DFT results

Q: What does vdW-DF-C09 give for NaAlTe2 (space group I4/mcm)?
A: The average volume per atom is 28 Å^3/atom.

Q: What does DFT-r2SCAN give for Al1 As4 Ga4 N1 (space group R3m)?
A: The average volume per atom is 20 Å^3/atom.

Q: What does DFT-r2SCAN give for As1 Te2 Y3 (space group P-3m1)?
A: The average volume per atom is 28 Å^3/atom.

Task: estimate the DFT-PBEsol result for Al1 Cs1 H1 Sb1 (space group R3m).
Answer: average volume per atom 28 Å^3/atom

Task: estimate the vdW-DF-cx result for Ti2MoAlN2 (space group Imm2) (at 16 GPa).
Answer: average volume per atom 11 Å^3/atom

Q: What does DFT-HSE06 give for N1 Sc2 (space group P-3m1)?
A: The average volume per atom is 16 Å^3/atom.

Q: What does PET-OMat-S (machine-learned potential) give for Al3As2Sb (space group Imm2) (+4.5% biaxial strain in the (010) plane)?
A: The average volume per atom is 27 Å^3/atom.

Q: What does LAK give for Hf1 Mg1 Pd2 (space group Fm-3m)?
A: The average volume per atom is 18 Å^3/atom.

Q: What does DFT-PBEsol give for Br2 Li5 N1 (space group Immm) (under 4 GPa pressure)?
A: The average volume per atom is 15 Å^3/atom.

Task: estimate the DFT-r2SCAN result for ordered InSb0.6As0.4 (space group C2).
Answer: average volume per atom 32 Å^3/atom

Task: estimate the DFT-PBEsol result for Ag3 Al1 Sn2 Sr6 (space group C2) (uniaxially strained by +1% along [001]).
Answer: average volume per atom 32 Å^3/atom

Q: What does SCAN give for Cu1 La2 Sc1 (space group P4mm)?
A: The average volume per atom is 27 Å^3/atom.